Simulation summary

Zn8TeSe7 (F-43m), (110) surface; r²SCAN; non-dissociative H2 adsorption energy with the r2SCAN functional -0.05 eV
La3Sb2Se3 (P21/m), (001) surface; r²SCAN; non-dissociative H2 adsorption energy with the r2SCAN functional -0.10 eV
(01-12) chromic oxide surface (R-3c, #167); r²SCAN; non-dissociative H2 adsorption energy with the r2SCAN functional -0.28 eV
(100) Na3PbNb4O12 surface (Im-3, #204); r²SCAN; non-dissociative H2 adsorption energy with the r2SCAN functional -0.07 eV
(001) BaTi8NbGa26AlO5 surface (I4mm, #107); r²SCAN; non-dissociative H2 adsorption energy with the r2SCAN functional -0.13 eV
(101) LiPd2ScTe2 surface (I-42d, #122); r²SCAN; non-dissociative H2 adsorption energy with the r2SCAN functional -0.30 eV
(110) Rh2Cu2Zn2Ge surface (I4/mmm, #139); r²SCAN; non-dissociative H2 adsorption energy with the r2SCAN functional -0.47 eV
Pa3GeSe2 (Immm), (001) surface; r²SCAN; non-dissociative H2 adsorption energy with the r2SCAN functional -0.27 eV
(010) vanadium(II) sulfide surface (P6_3/mmc, #194); r²SCAN; non-dissociative H2 adsorption energy with the r2SCAN functional -0.33 eV
(010) wolframite-type scandium orthotantalate surface (P2/c, #13); r²SCAN; non-dissociative H2 adsorption energy with the r2SCAN functional -0.14 eV
NaMoO3 (Pm-3m), (211) surface; r²SCAN; non-dissociative H2 adsorption energy with the r2SCAN functional -0.11 eV
(010) CaLa2SnO6 surface (P2_1/c, #14); r²SCAN; non-dissociative H2 adsorption energy with the r2SCAN functional -0.14 eV